DFT results

Ti(CH₃CH(CH₂)CH₃)Br₃ on Al-terminated Al₃Ti(110) was studied in RPBE//rev-vdW-DF2 (remark: the same calculation in rev-vdW-DF2 missed its lab check), where its formation energy (against Ti(s), HBr(g), CH4(g) and H2(g)) equals -0.97 eV. Pt(PF₃)₃ adsorbate on PtSi(011) with Si termination, indexed with axes b < a < c was studied in optB88-vdW//rev-vdW-DF2 (remark: the same calculation in rev-vdW-DF2 missed its lab check), where its formation energy (against Pt(s), HF(g), PH3(g) and H2(g)) equals -7.26 eV. atomic Si adsorbed on Mo(110) precovered with 6.2 Br per nm² (1.12 nm² cell) was studied in RPBE//rev-vdW-DF2 (remark: the same calculation in rev-vdW-DF2 missed its lab check on clean surfaces), where its formation energy (against SiH4(g) and H2(g)) equals -0.11 eV and its change in adsorption energy from the clean surface (positive if weaker) equals 0.78 eV. Rh(C₂H₄)₂ adsorbed on the Rh (211) facet was studied in optB88-vdW//rev-vdW-DF2 (remark: the same calculation in rev-vdW-DF2 missed its lab check; a pose with a barely broken bond is lower; some starts fell apart, so it may be short-lived), where its formation energy (against Rh(s), CH4(g) and H2(g)) equals 2.29 eV. Ir(cyclo[CCHCHCHCH])(CO)2 adsorbed on Al/Ir-terminated IrAl(110) was studied in optB88-vdW//rev-vdW-DF2 (remark: the same calculation in rev-vdW-DF2 missed its lab check), where its formation energy (against Ir(s), CH4(g), H2O(g) and H2(g)) equals 7.72 eV. SiFI2 adsorbed on Si-terminated MnP-type RhSi(011) (axes b < a < c) was studied in r²SCAN+rVV10//rev-vdW-DF2 (remark: the same calculation in rev-vdW-DF2 missed its lab check; some starts fell apart, so it may be short-lived), where its formation energy (against HF(g), SiH4(g), HI(g) and H2(g)) equals -4.41 eV. RuCl₂ on the Ru/Si-terminated CsCl-type RuSi(110) surface was studied in rev-vdW-DF2 (remark: this method missed its lab check), where its formation energy (against Ru(s), HCl(g) and H2(g)) equals -1.05 eV. CH2N(CH2)NH2 adsorbed on Cu(111) was studied in rev-vdW-DF2 (remark: this method missed its lab check), where its formation energy (against CH4(g), NH3(g) and H2(g)) equals 3.95 eV. Within DFT (r2SCAN), O vacancy near the amorphous Al₂O₃/amorphous InGa₃Zn₂O₈ interface (distance to interface 2 = 5.0 Å, in a-InGa₃Zn₂O₈, neighbors 2 × Ga, 2 × Zn, EF − E_VBM(a-InGa₃Zn₂O₈) = 0, μ from the O₂ molecule) (remark: one site in one model; not converged with the cell's size; a lower structure may be missing; not checked against measurements) is found to have a formation energy (charge +2) of 0.07 eV. Ir(cyclo[C(CHCH₃)CHCHCHCH])(CO)₂ on Ir(111) was studied in rev-vdW-DF2 (remark: this method missed its lab check), where its formation energy (against Ir(s), CH4(g), H2O(g) and H2(g)) equals 7.62 eV. Within r²SCAN+rVV10//rev-vdW-DF2, CHCHCHCHC adsorbed on the W (110) facet (remark: the same calculation in rev-vdW-DF2 missed its lab check) is found to have a formation energy (against CH4(g) and H2(g)) of 3.24 eV. Within optB88-vdW//rev-vdW-DF2, CH3NCC(CH2)O adsorbed on Ni-terminated δ-Ni2Si(100) (axes b < a < c) (remark: the same calculation in rev-vdW-DF2 missed its lab check) is found to have a formation energy (against CH4(g), H2O(g), NH3(g) and H2(g)) of 4.69 eV. Within HISS, a-In-Ga-Zn-O (In:Ga:Zn = 2:1:2) containing an O_i defect (at a site where it rests at charge 0 as a peroxide ion, with O bonded to Zn at 1.99 Å, Zn at 1.99 Å, and O bonded to Zn at 1.96 Å, In at 2.24 Å, Fermi level at the conduction band minimum, against ½O2) (remark: a learned potential made the glass; not checked against measurements, and a related check on crystals missed; one site in one model) is found to have a formation energy (charge 0) of 0.29 eV and a formation energy (charge -2) of -1.47 eV. Co(CO) on Co/Si-terminated CoSi(100) with 8.5 preadsorbed SiCl per nm² (simulation cell of 1.17 nm² in the surface plane) was studied in RPBE//rev-vdW-DF2 (remark: the same calculation in rev-vdW-DF2 missed its lab check on clean surfaces; the layer rearranges into a higher form than its reference, and a lower one may exist; the search may have missed a lower arrangement of the layer), where its formation energy (against Co(s), CH4(g), H2O(g) and H2(g)) equals 1.80 eV and its change in adsorption energy from the clean surface (positive if weaker) equals -0.17 eV. N_O in a-InGaZnO₄ (cooling rate 270 K/ps) (threefold O site in the pristine host with Ga at 1.82 Å and In at 2.14 and 2.32 Å, EF = EC, ½N₂ and ½O₂ as references) was studied in DD-PBE0 (remark: a learned potential made the glass; not checked against measurements, and a related check on crystals missed; one site in one model), where its formation energy (charge +1) equals 5.23 eV and its formation energy (charge -1) equals 3.20 eV. Within r²SCAN+rVV10//rev-vdW-DF2, CCCCC adsorbed on the Ru (101̄5) facet (remark: the same calculation in rev-vdW-DF2 missed its lab check) is found to have a formation energy (against CH4(g) and H2(g)) of 7.29 eV.